Computed values

- zinc-blende ZnS, Al-H pair (Al_Zn–H_i), most favourable atomic arrangement for each defect charge: DD-r2SCAN (remark: not checked against measurements) lowest principal value of the elastic dipole (positive if it expands the crystal) (charge 0) -1.8 eV, middle principal value of the elastic dipole (positive if it expands the crystal) (charge 0) 1.8 eV, highest principal value of the elastic dipole (positive if it expands the crystal) (charge 0) 1.8 eV
- transfer of one iodine atom from AlI3* to the surface, leaving AlI2*, on NiAl(110) (Al/Ni-terminated, 8.5 preadsorbed CO/nm²), 0.94 nm² of surface per periodic cell: RPBE//rev-vdW-DF2 (remark: the reactant is unbound in this method, so this means little) activation barrier from the adsorbed reactant 1.59 eV
- WC (space group P-6m2), S trapped at a vacancy of W, S next to 2 C, including the vacancy's formation, S taken from H2S with release of H2, removed W referred to the pure element: PBEsol on rescaled r2SCAN geometries (remark: not checked against measurements) solution energy (without zero-point energy) 6.75 eV, solution energy (with zero-point energy from r2SCAN) 6.67 eV
- O substituting for N near the interface of SiO2 on Si3N4, distance to interface 2 = 0.5 Å, in a-Si3N4, Si coordination number 3: TASK (remark: one site in one model; the same calculation in HSE06 missed its lab check) transition level above valence band of amorphous Si3N4 (+1/0) 1.82 eV, transition level above valence band of amorphous Si3N4 (0/-1) 2.36 eV
- amorphous In-Ga-Zn oxide (In:Ga:Zn = 2:1:3), O atom (bonded to 2 In and 1 Zn at 1.97 to 2.15 Å), defect-free, quenched sample 4: HSE06 on r2SCAN geometries (remark: such values missed their lab check; a learned potential made the glass) quadrupole coupling C_Q of ¹⁷O 3.21 MHz
- amorphous In-Ga-Zn oxide (In:Ga:Zn = 3:2:1), O atom (bonded to 3 In; to 3 In and 1 Ga without the defect; 2.65 Å from the defect) at an O vacancy (charge +2; the missing O was bonded to 4 In; nearest metals In at 2.3 Å, In at 2.4 Å, In at 2.6 Å, In at 2.7 Å and Ga at 3.3 Å): LAK on r2SCAN geometries (remark: such values missed their lab check; a learned potential made the glass; the structure isn't a minimum in HSE06) quadrupole coupling C_Q of ¹⁷O 3.05 MHz
- bare Al(111), band of the Al-Cl stretch of Cl bonded to Al and Mo (mixed with the motion of the slab's own bonds; the lower in wavenumber of 2 such; 2 modes per cell) at the reacting site after the step MoCl4* → MoCl3* + Cl* (earlier: MoCl5 dissociates at its bond to Cl), 1.1 nm² cell: DFT (PBEsol) (remark: the product may have lower forms) mean length of the stretching bonds 2.254 Å
- wurtzite AlN (space group P63mc), Mg on Al's site next to a vacancy of N, charge -1, spin 1/2, about Cs symmetry, nucleus: Al with 4 N at 1.88 to 1.89 Å, 3.04 Å from the atom with the most spin: HSE06 hybrid DFT (remark: the isotropic part lacks core polarization) isotropic ²⁷Al hyperfine coupling a 17.6 MHz, axial ²⁷Al hyperfine coupling b (A∥ = a + 2b) 1.45 MHz
- amorphous phase of InGaZnO4 (3 K/ps quench), Zn atom (neighbours O at 1.92, 1.99, 2.04 and 2.16 Å; nearest metal In at 2.80 Å), pristine, quenched model 6: HSE06 ΔSCF on r2SCAN geometries (remark: not checked against measurements; a learned potential made the glass) core-level Zn 2p binding-energy shift (relative to its element's mean in the defect-free film) 0.21 eV
- GaSb (gallium antimonide) (space group F-43m), Ga PKA, E_PKA = 13.1 eV, single run, coordination 4 Sb, 144-atom box, 0 K, recoil angle ≈3° to [100] and 53° to a PKA-to-neighbor bond vector, impact parameter b = 2.0 Å for Sb 4.7 Å ahead: r2SCAN molecular dynamics potential energy over the perfect crystal's (at 6.76 fs) 0.62 eV, potential energy over the perfect crystal's (at 8.67 fs) 0.98 eV, potential energy over the perfect crystal's (at 12.59 fs) 1.84 eV, potential energy over the perfect crystal's (at 18.79 fs) 3.16 eV, potential energy over the perfect crystal's (at 25.42 fs) 4.00 eV, potential energy over the perfect crystal's (at 39.62 fs) 4.02 eV
- an adatom of Al on free-standing monolayer GaTe: HSE06 hybrid DFT (remark: the same atoms are lower as another defect; such sites, shapes and spins missed their lab check) height of the Al atom above the sheet's outer atomic plane (charge 0) 2.02 Å, Bader charge of the Al atom (charge 0) 0.54 e, net spin moment (charge -1) 0.0 μB, distance from the Al atom to its nearest neighbour, Te (charge -1) 3.07 Å, height of the Al atom above the sheet's outer atomic plane (charge -1) 2.09 Å, Bader charge of the Al atom (charge -1) 0.49 e
- Ti5Si3 (titanium silicide) (space group P6_3/mcm), La diffusion by exchange with a vacancy, Ti-site substitutional–vacancy pair, vacancy also on the Ti site: RPBE on r2SCAN geometries (remark: not checked against measurements) solute-vacancy binding energy (positive if they attract) 0.42 eV
- hcp Ru, (10-13)[1-210] symmetric tilt GB, uniaxial strain normal to the GB at 0 K (transverse lattice clamped), 44-site bicrystal supercell, 2.7 Å minimum lateral extent, 13 Å between boundaries: DFT (PBEsol) (remark: not checked against measurements; too small to tell from the scatter between runs) change in the ideal tensile strength from the perfect crystal's (that being pulled the same way in its smallest cell) -6.1 %
- amorphous In-Ga mixed oxide with a molar In-to-Ga ratio of 1:5, H atom (neighbours Ga at 1.52 Å (which has 3 O); nearest O at 2.16 and 2.41 Å) at interstitial H (charge -1; as H on metal; nearest metals Ga at 1.5 Å, Ga at 2.2 Å, Ga at 2.6 Å, Ga at 3.2 Å and Ga at 3.3 Å): LAK on r2SCAN geometries (remark: such values missed their lab check, which had only other elements; a learned potential made the glass; usually not the lowest form at this charge) quadrupole coupling C_Q of ²H 0.083 MHz, field-gradient asymmetry η 0.27
- GaSb (space group F-43m) doped with Mg to 1.1×10²¹ cm⁻³ (6.25% substitution of Ga), ordered neutral dopants, r2SCAN+rVV10 lattice parameters of the pristine host, spin-orbit coupling neglected: TASK on r2SCAN geometries (remark: the same calculation in HSE06 missed its lab check) rise of the absorption edge (undoped host with as many holes in rigid bands) 0.732 eV, optical effective mass (undoped host with as many holes in rigid bands) 0.334 m_e, unscreened plasma energy (undoped host with as many holes in rigid bands) 2.13 eV
- amorphous Ga-Zn mixed oxide with a molar Ga-to-Zn ratio of 2:1, O atom (bonded to 2 Ga and 1 Zn at 1.83 to 2.03 Å), pristine, quenched model 4: r2SCAN meta-GGA (remark: such values missed their lab check; a learned potential made the glass; the sign means little, as η is near 1) quadrupole coupling C_Q of ¹⁷O 3.87 MHz, field-gradient asymmetry η 0.97